An O atom (bonded to 1 Ga and 2 Zn at 1.80 to 1.95 Å) in a-GaZnO (Ga:Zn = 1:5) (quenched sample no. 7, free of defects) was studied in HSE06 on r2SCAN geometries (remark: such values missed their lab check; a learned potential made the glass), where its C_Q(¹⁷O) equals 6.23 MHz. Within LAK on r2SCAN geometries, an O atom (bonded to 1 Ga and 2 Zn; 3.79 Å from the defect) at an O vacancy (charge +2; the missing O was bonded to 3 Ga; nearest metals Ga at 2.5 Å, Ga at 3.3 Å, Zn at 3.3 Å, Zn at 3.4 Å and Ga at 3.5 Å) in a-GaZnO (Ga:Zn = 2:1) (remark: such values missed their lab check; a learned potential made the glass; includes a lasting rearrangement of the glass) is found to have a C_Q(¹⁷O) of 5.02 MHz. An O atom (bonded to 1 In and 2 Ga; 1.86 Å from the defect) at interstitial H (charge +1; as a hydroxyl; nearest metals Ga at 2.4 Å, Ga at 2.6 Å, Ga at 2.7 Å, In at 2.8 Å and In at 2.9 Å) in a-InGaO (In:Ga = 1:5) was studied in HSE06 on r2SCAN geometries (remark: such values missed their lab check; a learned potential made the glass), where its C_Q(¹⁷O) equals -4.85 MHz. Within HSE06 on r2SCAN geometries, an O atom (neighbours Ga at 1.83 Å (which has 4 O), Zn at 1.92 Å (3 O), Zn at 2.03 Å (4 O); 2.67 Å from the defect) at an O vacancy holding one H (charge -1; as H on metal; the missing O was bonded to 1 Ga and 3 Zn; nearest metals Zn at 1.3 Å, Ga at 1.7 Å, Zn at 2.0 Å, Zn at 2.1 Å and Zn at 3.2 Å) in a-GaZnO (Ga:Zn = 1:2) (remark: such values missed their lab check; a learned potential made the glass; it may ionize in a larger cell; metals trap two of the electrons, and in HSE06 such forms are almost never as stable as charge +1) is found to have a C_Q(¹⁷O) of 4.33 MHz and an EFG asymmetry parameter η of 0.31. An O atom (neighbours Zn at 1.96 Å (which has 4 O), Zn at 2.01 Å (4 O), Zn at 2.09 Å (3 O), In at 2.11 Å (5 O); 2.73 Å from the defect) at an O vacancy holding one H (charge -1; as H on metal; the missing O was bonded to 2 In and 2 Zn; nearest metals Zn at 1.8 Å, In at 1.8 Å, Zn at 2.3 Å, In at 2.3 Å and Zn at 3.3 Å) in a-InZnO (In:Zn = 2:1) was studied in r²SCAN (remark: such values missed their lab check; a learned potential made the glass; the structure isn't a minimum in HSE06; it may ionize in a larger cell; metals trap two of the electrons, and in HSE06 such forms are almost never as stable as charge +1), where its C_Q(¹⁷O) equals 1.29 MHz and its EFG asymmetry parameter η equals 0.34. Within r²SCAN, an O atom (bonded to 3 In and 1 Zn; 3.35 Å from the defect) at an O vacancy (charge 0; the missing O was bonded to 2 In, 1 Ga and 1 Zn; nearest metals Zn at 1.4 Å, In at 1.8 Å, In at 2.3 Å, Ga at 2.7 Å and Ga at 3.8 Å) in amorphous In-Ga-Zn-O (In:Ga:Zn = 2:3:1) (remark: such values missed their lab check; a learned potential made the glass) is found to have a C_Q(¹⁷O) of 1.30 MHz and an EFG asymmetry parameter η of 0.74. Within LAK on r2SCAN geometries, an O atom (bonded to 4 In; 3.77 Å from the defect) at interstitial H (charge -1; as a hydroxyl; nearest metals In at 2.5 Å, In at 2.6 Å, In at 2.8 Å, In at 3.0 Å and In at 3.3 Å) in a-InGaO (In:Ga = 3:1) (remark: such values missed their lab check; a learned potential made the glass; it may ionize in a larger cell; metals trap two of the electrons, and in HSE06 such forms are almost never as stable as charge +1) is found to have a C_Q(¹⁷O) of -2.24 MHz. Within HSE06 on r2SCAN geometries, an O atom (bonded to 4 In; 3.75 Å from the defect) at interstitial H (charge -1; as a hydroxyl; nearest metals Ga at 2.5 Å, In at 2.6 Å, In at 2.6 Å, Ga at 2.6 Å and In at 3.1 Å) in amorphous In-Ga-Zn-O (In:Ga:Zn = 3:1:1) (remark: such values missed their lab check; a learned potential made the glass; metals trap two of the electrons, and in HSE06 such forms are almost never as stable as charge +1) is found to have a C_Q(¹⁷O) of 3.61 MHz. An O atom (bonded to 2 Ga and 1 Zn; 2.49 Å from the defect) at an O vacancy (charge +2; the missing O was bonded to 3 Ga and 1 Zn; nearest metals Zn at 2.3 Å, Ga at 2.4 Å, Ga at 2.5 Å, Ga at 2.6 Å and Ga at 3.2 Å) in a-GaZnO (Ga:Zn = 5:1) was studied in r²SCAN (remark: such values missed their lab check; a learned potential made the glass; includes a lasting rearrangement of the glass), where its C_Q(¹⁷O) equals 5.07 MHz and its EFG asymmetry parameter η equals 0.55. Within r²SCAN, an O atom (bonded to 3 Ga; 3.53 Å from the defect) at an O vacancy (charge +2; the missing O was bonded to 2 Ga and 1 Zn; nearest metals Ga at 2.7 Å, Ga at 3.2 Å, Ga at 3.3 Å, Zn at 3.4 Å and Ga at 3.5 Å) in a-GaZnO (Ga:Zn = 1:1) (remark: such values missed their lab check; a learned potential made the glass; includes a lasting rearrangement of the glass) is found to have a C_Q(¹⁷O) of 5.23 MHz and an EFG asymmetry parameter η of 0.32. An O atom (bonded to 1 In, 2 Ga and 1 Zn; 3.08 Å from the defect) at interstitial H (charge +1; as a hydroxyl; nearest metals Ga at 2.2 Å, Zn at 2.4 Å, Ga at 2.7 Å, In at 2.8 Å and In at 2.9 Å) in amorphous In-Ga-Zn oxide (In:Ga:Zn = 1:4:1) was studied in r²SCAN (remark: such values missed their lab check; a learned potential made the glass), where its C_Q(¹⁷O) equals -1.54 MHz and its EFG asymmetry parameter η equals 0.67. Within HSE06 on r2SCAN geometries, an O atom (bonded to 3 In at 2.08 to 2.13 Å) in amorphous In-Ga-Zn oxide (In:Ga:Zn = 4:1:1) (defect-free, quenched sample 5) (remark: such values missed their lab check; a learned potential made the glass) is found to have a C_Q(¹⁷O) of 4.75 MHz. Within LAK on r2SCAN geometries, an O atom (bonded to 3 Ga; to 1 In and 3 Ga without the defect; 2.49 Å from the defect) at an O vacancy (charge +2; the missing O was bonded to 3 Ga; nearest metals Ga at 2.2 Å, Ga at 2.6 Å, Ga at 2.6 Å, Ga at 3.1 Å and Ga at 3.2 Å) in a-InGaO (In:Ga = 1:2) (remark: such values missed their lab check; a learned potential made the glass; includes a lasting rearrangement of the glass) is found to have a C_Q(¹⁷O) of 4.24 MHz. An O atom (bonded to 1 In, 1 Ga and 1 Zn; 3.65 Å from the defect) at an O vacancy with one H 3.3 Å away (charge -1; as H on metal; the missing O was bonded to 2 Ga and 1 Zn; the metals nearest to the vacant site are In at 1.5 Å, Ga at 1.8 Å, Zn at 2.1 Å, In at 3.2 Å and Ga at 3.3 Å) in amorphous In-Ga-Zn-O (In:Ga:Zn = 1:2:1) was studied in HSE06 on r2SCAN geometries (remark: such values missed their lab check; a learned potential made the glass; metals trap two of the electrons, and in HSE06 such forms are almost never as stable as charge +1), where its C_Q(¹⁷O) equals 5.68 MHz. Within LAK on r2SCAN geometries, an O atom (bonded to 1 In, 1 Ga and 1 Zn; to 2 Ga and 1 Zn without the defect; 2.89 Å from the defect) at an O vacancy with one H 2.3 Å away (charge -1; as H on metal; the missing O was bonded to 2 In and 2 Ga; the metals nearest to the vacant site are In at 1.8 Å, Ga at 2.2 Å, In at 2.4 Å, Ga at 2.4 Å and In at 2.8 Å) in amorphous In-Ga-Zn-O (In:Ga:Zn = 3:2:1) (remark: such values missed their lab check; a learned potential made the glass; metals trap two of the electrons, and in HSE06 such forms are almost never as stable as charge +1) is found to have a C_Q(¹⁷O) of 4.17 MHz. An O atom (bonded to 4 In; 2.70 Å from the defect) at an O vacancy holding two H (charge 0; as two H on metals; the missing O was bonded to 2 In and 2 Zn; nearest metals In at 2.2 Å, In at 2.2 Å, Zn at 2.4 Å, Zn at 3.1 Å and Zn at 3.1 Å) in amorphous In-Ga-Zn-O (In:Ga:Zn = 2:1:3) was studied in LAK on r2SCAN geometries (remark: such values missed their lab check; a learned potential made the glass), where its C_Q(¹⁷O) equals 2.29 MHz. An O atom (bonded to 3 In and 1 Ga at 1.95 to 2.36 Å) in a-InGaO (In:Ga = 2:1) (quenched sample no. 7, free of defects) was studied in r²SCAN (remark: such values missed their lab check; a learned potential made the glass), where its C_Q(¹⁷O) equals 2.17 MHz and its EFG asymmetry parameter η equals 0.18. Within r²SCAN, an O atom (bonded to 3 In and 1 Zn; 3.72 Å from the defect) at interstitial H (charge -1; as H on metal; nearest metals Zn at 1.7 Å, Zn at 1.7 Å, Zn at 2.1 Å, In at 3.4 Å and Zn at 3.5 Å) in a-InZnO (In:Zn = 1:1) (remark: such values missed their lab check; a learned potential made the glass; usually not the lowest form at this charge; includes a lasting rearrangement of the glass; the sign means little, as η is near 1) is found to have a C_Q(¹⁷O) of 2.28 MHz and an EFG asymmetry parameter η of 0.93. An O atom (of a hydroxyl; neighbours Zn at 2.04 Å (which has 4 O), Zn at 2.05 Å (4 O), In at 2.21 Å (6 O); H at 1.005 Å; 1.01 Å from the defect) at interstitial H (charge +1; as a hydroxyl; nearest metals Zn at 2.3 Å, Zn at 2.4 Å, In at 2.7 Å, Zn at 2.9 Å and Zn at 3.2 Å) in a-InZnO (In:Zn = 1:3) was studied in LAK on r2SCAN geometries (remark: such values missed their lab check; a learned potential made the glass; includes a lasting rearrangement of the glass), where its C_Q(¹⁷O) equals -4.11 MHz and its EFG asymmetry parameter η equals 0.41. Within LAK on r2SCAN geometries, an O atom (bonded to 2 Ga and 1 Zn; 3.53 Å from the defect) at an O vacancy (charge +2; the missing O was bonded to 1 In and 2 Zn; nearest metals Zn at 2.0 Å, In at 2.2 Å, Zn at 2.4 Å, Ga at 2.7 Å and Ga at 2.7 Å) in glassy InGaZnO4 (remark: such values missed their lab check; a learned potential made the glass) is found to have a C_Q(¹⁷O) of 6.09 MHz. Within HSE06 on r2SCAN geometries, an O atom (bonded to 2 In and 2 Ga at 1.90 to 2.47 Å) in amorphous In-Ga-Zn-O (In:Ga:Zn = 1:3:2) (quenched sample no. 6, free of defects) (remark: such values missed their lab check; a learned potential made the glass) is found to have a C_Q(¹⁷O) of -3.39 MHz. Within LAK on r2SCAN geometries, an O atom (bonded to 1 In and 2 Ga; 3.01 Å from the defect) at an O vacancy with one H 4.3 Å away (charge -1; as H on metal; the missing O was bonded to 1 In and 2 Ga; the metals nearest to the vacant site are Ga at 1.6 Å, Ga at 1.7 Å, In at 1.8 Å, Ga at 2.7 Å and Ga at 4.2 Å) in a-InGaO (In:Ga = 1:1) (remark: such values missed their lab check; a learned potential made the glass; metals trap two of the electrons, and in HSE06 such forms are almost never as stable as charge +1) is found to have a C_Q(¹⁷O) of 5.18 MHz. Within HSE06 on r2SCAN geometries, an O atom (neighbours Ga at 1.89 Å (which has 5 O), Ga at 1.90 Å (4 O), Ga at 1.99 Å (5 O), Ga at 2.10 Å (4 O); 3.97 Å from the defect) at an O vacancy holding one H (charge -1; as H on metal; the missing O was bonded to 3 Ga; nearest metals Ga at 1.6 Å, Ga at 1.9 Å, Ga at 2.1 Å, Ga at 3.2 Å and Ga at 3.4 Å) in glassy Ga2O3 (remark: such values missed their lab check; a learned potential made the glass; metals trap two of the electrons) is found to have a C_Q(¹⁷O) of 2.86 MHz and an EFG asymmetry parameter η of 0.40. Within r²SCAN, an O atom (bonded to 2 In and 2 Zn at 1.99 to 2.21 Å) in amorphous In-Ga-Zn-O (In:Ga:Zn = 2:1:2) (quenched sample no. 5, free of defects) (remark: such values missed their lab check; a learned potential made the glass) is found to have a C_Q(¹⁷O) of 2.34 MHz and an EFG asymmetry parameter η of 0.67.